Simulation summary

hexagonal Mn5Si [P-62m], (10-10)-oriented surface, 7.3 Å slab by PBEsol (remark: doubtful) → magnetic moment 0.01 Bohr magnetons per atom
tetragonal Ni3Fe2Mn5 [P4/mmm], (110)-oriented surface, 8.0 Å slab by r2SCAN → magnetic moment 2.69 Bohr magnetons per atom